reaction NiCp2* → Ni(Cp)* + (Cp)* on Ni/Si-terminated NiSi(111) precovered with 2.6 H per nm², 1.54 nm² cell by harmonic transition-state theory on r²SCAN+rVV10//rev-vdW-DF2 (remark: the same calculation in rev-vdW-DF2 missed its lab check on clean surfaces' barriers; DFT didn't follow the whole path; may be too fast, as any rise to the separated fragments isn't counted) → log10 of the forward rate constant in s⁻¹ (200 °C) -1.3, log10 of the forward rate constant in s⁻¹ (300 °C) 1.3, log10 of the forward rate constant in s⁻¹ (400 °C) 3.2
surface reaction cyclo[C(CH3)(SiCl2)CHCHCHCH]* -> cyclo[C(CH3)(SiCl)CHCHCHCH]* + Cl* on Si-terminated ZrSi2(021) (cell setting with c < a < b) by harmonic transition-state theory on rev-vdW-DF2 (remark: this method missed its lab check on barriers) → log10 of the forward rate constant in s⁻¹ (200 °C) 9.2, log10 of the forward rate constant in s⁻¹ (300 °C) 9.8, log10 of the forward rate constant in s⁻¹ (400 °C) 10.1, log10 of the backward rate constant in s⁻¹ (300 °C, per site at unit coverages) 4.2